r2SCAN meta-GGA predicts that the (100) surface of BaSnO3 in Pm-3m (cubic perovskite structure, 16.5 Å slab, relaxed in the 1×1 cell, cut between atomic planes 2.07 Å apart, with Ba and O outermost on one side and Sn and O on the other, on the side cut with Sn and O outermost, for the Sn atom 0.01 Å below the outermost atom) (remark: may depend on the slab's thickness) has an outward displacement from the bulk site of -0.05 Å, a lateral displacement from the bulk site of 0.00 Å, a Bader charge of 2.45 e and a shortest Sn-O distance of 2.023 Å.

harmonic transition-state theory on rev-vdW-DF2 predicts that the dissociation of adsorbed SiIOCH(CH3)2 into adsorbed SiOCH(CH3)2 and I on the Si/Ti-terminated Ti5Si3(0001) surface (remark: this method missed its lab check on barriers; the program warned about an electronic state) has a log10 of the forward rate constant in s⁻¹ (200 °C) of 4.2, a log10 of the forward rate constant in s⁻¹ (300 °C) of 5.7, a log10 of the forward rate constant in s⁻¹ (400 °C) of 6.7 and a log10 of the backward rate constant in s⁻¹ (300 °C, per site at unit coverages) of -1.8.

r2SCAN meta-GGA gives Cd migration by the vacancy mechanism in TiC in Fm-3m (on C's site, paired with a vacancy of C) (remark: not checked against measurements; activation energies built on it missed their lab check) a migration barrier (in all three dimensions) of 3.20 eV and a top of the highest hop in which the guest moves (above the lowest guest-vacancy pair) of 1.96 eV.

r2SCAN+rVV10 gives a vacuum-separated ZrO2 (001) slab containing 6 cation layers and constructed from the monoclinic structure (space group P21/c) ((2×1) surface supercell, unpassivated, 2 Dy_Zr + 1 V_O per 54 Å², dopants in the top cation layer) (remark: this method missed its lab check; includes the doped film's leaving its phase with the dopants in the middle) a segregation energy from the film's middle (negative if favorable) of -0.215 eV per Dy.

HSE06 ΔSCF on r2SCAN+rVV10 geometries gives a C atom (in C4H9O; bonded to O and 3 C) of reacted tBuOH (split into C4H9O (on Hf) and H (on O)) on bare monoclinic HfO2(-111) (coverage 0.76 per nm²) (remark: not checked against measurements; other products may be lower) a core-level C 1s binding-energy shift (relative to C bonded to O and 3 C in gaseous tBuOH) of -0.75 eV.

HSE06 hybrid DFT gives the complex formed by C incorporated on the O sublattice and an O monovacancy in beta-Ga2O3 (charge -1, spin 1/2, on the O site with 3 Ga at a mean 1.91 Å and the O site with 4 Ga at a mean 2.01 Å, about Cs symmetry, nucleus: O with 3 Ga at 1.84 to 1.94 Å, 3.27 Å from the atom with the most spin, mean of 2 alike) (remark: this charge is never the stable one) an isotropic ¹⁷O hyperfine coupling a of -11.8 MHz, an axial ¹⁷O hyperfine coupling b (A∥ = a + 2b) of -2.02 MHz, a quadrupole coupling eQVzz/h of ¹⁷O of 5.00 MHz, a field-gradient asymmetry η of 0.37, a net spin on the atom (in its Voronoi cell) of 0.023 electrons and a net s spin on the atom (in its PAW sphere) of 0.001 electrons.

r2SCAN meta-GGA predicts that an O atom (bonded to 2 In and 1 Zn; to 2 In and 2 Zn without the defect; 2.56 Å from the defect) at an O vacancy (charge +2; the missing O was bonded to 4 In and 1 Zn; nearest metals Zn at 2.3 Å, In at 2.4 Å, In at 2.4 Å, In at 2.5 Å and In at 2.8 Å) in In-Zn-O in the amorphous phase (In:Zn at. ratio 2:1) (remark: such values missed their lab check; a learned potential made the glass; includes a lasting rearrangement of the glass) has a quadrupole coupling C_Q of ¹⁷O of 5.61 MHz and a field-gradient asymmetry η of 0.70.

r2SCAN ΔSCF on r2SCAN+rVV10 geometries predicts that a surface Ge atom (bonded to 3 Si, and to Si of the adsorbate; 0.5 Å below the adsorbate-free surface's top heavy atom) beside reacted SiF4 (split into F3Si (on Ge) and F (on Si)) on bare Si0.5Ge0.5(100), with buckled dimers (p(2×2)) (coverage 0.82 per nm²) (remark: its lab check passed, but had no case like this; one random arrangement of the alloy; a 3p hole stands in for the 3d one; other products may be lower) has a core-level Ge 3d5/2 binding energy (from the vacuum level of the adsorbate-free surface, calibrated to one measured line) of 34.15 eV, a core-level Ge 3d5/2 binding-energy shift (relative to the substrate's own line) of 0.24 eV, an initial-state part of the Ge 3d5/2 shift (relative to the substrate's own line) of 0.08 eV and a final-state (screening) part of the Ge 3d5/2 shift (relative to the substrate's own line) of 0.16 eV.

PBEsol on HSE06 geometries gives N on As's site next to O on As's site in zinc-blende GaAs in F-43m (charge 0, spin 1/2, about Cs symmetry, nucleus: Ga with 1 N at 2.03 Å and 3 As at 2.48 to 2.50 Å, 3.38 Å from the atom with the most spin) (remark: this charge is never the stable one; the isotropic part lacks core polarization) an isotropic ⁶⁹Ga hyperfine coupling a of 89.1 MHz and an axial ⁶⁹Ga hyperfine coupling b (A∥ = a + 2b) of 3.95 MHz.

r2SCAN+rVV10//rev-vdW-DF2 predicts that the loss of one F atom from adsorbed PF2O to the Pt(111) surface, leaving PFO* and F* (remark: the same calculation in rev-vdW-DF2 missed its lab check) has an activation barrier from the adsorbed reactant of 1.64 eV.

DFT (PBEsol) gives Mn_6/CH3–Si(111) (one CH3 on each top-layer Si atom) (lowest-energy structure found, unreacted with the surface) (remark: the same calculation in r2SCAN+rVV10 missed its lab check; may include a change of the surface itself; rests on an intact structure that is metastable against reacting with the surface; a cluster changed between flat and heaped in this method; its magnetic state differs between methods; the flat form isn't level) a binding energy per atom against free atoms (positive if bound) of 1.94 eV and an energy to split into adsorbed clusters of 3 and 3 atoms of 5.93 eV.

r2SCAN ΔSCF on r2SCAN+rVV10 geometries predicts that a C atom (bonded to 2 H and 2 C; one of 2 alike) of intact adsorbed BuNH2 on Ru(0001), with a quarter layer of O in hcp hollows (2×2) (coverage 0.99 per nm²) (remark: not checked against measurements; the hole is probably overscreened in this small cell) has a core-level C 1s binding-energy shift (relative to C bonded to 2 H and 2 C in gaseous BuNH2, a mean over 2 such atoms, after adding the adsorbate-free surface's work function) of -0.41 eV and a final-state (screening) part of the C 1s shift (relative to C bonded to 2 H and 2 C in gaseous BuNH2, a mean over 2 such atoms, after adding the adsorbate-free surface's work function) of -1.44 eV.

r2SCAN meta-GGA gives interstitial H in amorphous In-Sc-O with an In/Sc atomic ratio of 5/1 (charge +1, hydroxyl O bonded to In at 2.21, 2.21 and 2.23 Å, next O at 1.83 Å from H) (remark: a learned potential made the glass; this method's wavenumbers just missed their lab check) a harmonic O-H stretch wavenumber of 3238 cm-1, a O-H bond length of 0.991 Å and a Bader charge of H of 0.61 e.

RPBE predicts that Co in Fm-3m (in tension along [100], other stresses relaxed) (remark: past the first instability in PBEsol) has a true tensile stress (at 15% tensile strain) of 22.7 GPa, a true tensile stress (at 17.5% tensile strain) of 25.7 GPa, a true tensile stress (at 20% tensile strain) of 27.9 GPa, a true tensile stress (at 22.5% tensile strain) of 29.2 GPa, a true tensile stress (at 25% tensile strain) of 30.6 GPa and a true tensile stress (at 27.5% tensile strain) of 31.6 GPa.

binary-encounter-Bethe (BEB) theory on G0W0 levels//ωB97X-D3(BJ) gives gaseous IrCp(CO)(PF3) (name: carbonyl(cyclopentadienyl)(trifluorophosphine)iridium) (remark: not checked against measurements) a total electron-impact ionization cross section at 8 eV of 0.0633 Å², a total electron-impact ionization cross section at 10 eV of 0.790 Å², a total electron-impact ionization cross section at 12 eV of 2.14 Å², a total electron-impact ionization cross section at 15 eV of 4.42 Å², a total electron-impact ionization cross section at 20 eV of 9.43 Å² and a total electron-impact ionization cross section at 30 eV of 17.6 Å².

HSE06 on r2SCAN geometries gives an In atom (bonded to 5 O at 2.07 to 2.23 Å) (the lower in coupling of 2 such) in amorphous In-Ga-Zn oxide (In:Ga:Zn = 2:1:2) (defect-free, quenched sample 5) (remark: such values missed their lab check, which had only other elements; a learned potential made the glass) a quadrupole coupling C_Q of ¹¹⁵In of -217 MHz.